Computed values

nickel film strained to the in-plane lattice constant of bare cubic TaN(100) / DFT-PBEsol (remark: the same calculation in r2SCAN+rVV10 missed its lab check on wetting; depends on the slab's thickness, as the crystal is unstable; a soft, vacancy-free slab, unlike the real crystal; the slab's layers can slide, which moves energies by 0.2 eV) / layer 1 addition energy per atom, relative to the equilibrium bulk metal (negative: wets) 0.75 eV / Δγ for the first monolayer, bulk-metal reference 1.24 J m-2 / binding energy per atom of the first monolayer relative to free atoms (positive = bound) 4.71 eV
amorphous In-Ga-Zn oxide (In:Ga:Zn = 1:2:1), In atom (bonded to 6 O; 3.38 Å from the defect) at an O vacancy holding two H (charge +2; as one H on metal and a hydroxyl; the missing O was bonded to 2 In, 1 Ga and 1 Zn; nearest metals Zn at 2.0 Å, Ga at 2.1 Å, In at 2.5 Å, In at 2.9 Å and Ga at 3.2 Å) / DFT-r2SCAN (remark: such values missed their lab check, which had only other elements; a learned potential made the glass; the sign means little, as η is near 1) / C_Q (e²qQ/h) of ¹¹⁵In -155 MHz / EFG asymmetry parameter η 0.93